## ZnInGeAs3 (space group Cm), (51-2) surface
r2SCAN+rVV10 results
surface energy γ: 0.76 J/m²

## AgGe<sub>3</sub>Te<sub>4</sub> (space group No. 6)
r2SCAN+rVV10 results
average volume per atom: 25.7 Å^3/atom

## Co<sub>2</sub>Ni<sub>13</sub> (space group No. 2), (2-10) face
RPBE results
ΔE<sub>ads</sub> of undissociated H<sub>2</sub>O at the RPBE level: -0.13 eV

## Sr<sub>6</sub>ScAl(BO<sub>3</sub>)<sub>6</sub> (space group No. 148)
HSE06 results
calculated direct band gap: 6.92 eV
calculated energy gap including spin-orbit interaction: 6.89 eV

## ZrCrMn (space group No. 6), (10-2) face
r²SCAN results
surface energy γ: 2.02 J/m²

## Pb<sub>2</sub>SbCl (space group No. 166)
HSE06 results
average volume per atom: 32.2 Å^3/atom

## K<sub>2</sub>AgBiCl<sub>6</sub> (space group No. 225), (111) face
r2SCAN+rVV10 results
internal bond length r of CO(ads): 1.129 angstrom

## Mg<sub>3</sub>WN<sub>4</sub> (space group No. 31)
r²SCAN results
energy of the self-trapped hole level above the valence band maximum: 0.46 eV
self-trapping energy of the hole polaron: 0.12 eV

## HfTaSi (space group No. 139)
r²SCAN results
rigidity modulus: 74 GPa
E: 195 GPa

## UHfZr<sub>2</sub>C<sub>4</sub> (space group No. 160)
r²SCAN results
magnetization M: 0.00 μ_B/atom

## indium(I) bromide (space group No. 63), (111) face
r2SCAN+rVV10 results
surface energy γ: 0.21 J/m²

## CaLaAl (space group P63/mmc)
r²SCAN results
magnetization M: 0.00 μ_B/atom

## skutterudite CeRu4P12
HSE06 results
calculated VBM–CBM gap: 0.33 eV
experiment: band gap 0.09 eV (filled skutterudite, resistivity)

## chalcopyrite copper aluminium diselenide (space group No. 122)
r²SCAN results
density: 4.77 g/cm^3
ΔE vs. competing phases: -37 meV per atom
atomization energy per atom: 3.89 eV per atom
experiment: density 4.7 g/cm³ (chalcopyrite)

## LaSbO4 (space group C2/c)
HSE06 results
ΔH<sub>f</sub>: -2.38 eV per atom

## W<sub>13</sub>Mo<sub>3</sub> (space group No. 38), (111) face
RPBE results
energy of oxygen adsorption with the revised Perdew–Burke–Ernzerhof (RPBE) functional: -1.56 eV
energy of carbon adsorption with the revised Perdew–Burke–Ernzerhof (RPBE) functional: 1.05 eV
DFT-RPBE ΔΔE_ads(C − O): 2.61 eV

## ScTaC (space group No. 59)
r2SCAN+rVV10 results
average volume per atom: 15.3 Å^3/atom

## Co(C5H3ON4)(N3)·H2O (space group P21/c)
r2SCAN+rVV10 results
density: 2.09 g/cm^3
ΔE vs. competing phases: 370 meV per atom
atomization energy per atom: 4.75 eV per atom

## titanium mononitride
LDA results
bulk modulus K: 322 GPa
experiment: bulk modulus 325 GPa (cubic)

## Zn<sub>4</sub>Se<sub>3</sub>S (space group No. 215)
an optimally tuned hybrid with spin-orbit coupling results
calculated VBM–CBM gap: 3.04 eV

## Sr6BiO8 (space group Fm-3m)
r²SCAN results
average volume per atom: 17.9 Å^3/atom

## K2HgSnTe4 (space group I-42m, no. 121), start: r²SCAN
G₀W₀@r2SCAN results
minimum direct G0W0 band gap (r2SCAN starting point): 1.63 eV
minimum direct gap minus fundamental gap from G0W0 on top of r2SCAN: 0.22 eV

## Na4WO5 (space group P-1)
r²SCAN results
bulk modulus K: 67 GPa

## tetragonal copper(II) chromite (space group No. 141), (001) face
r2SCAN+U results
vacuum work function: 4.94 eV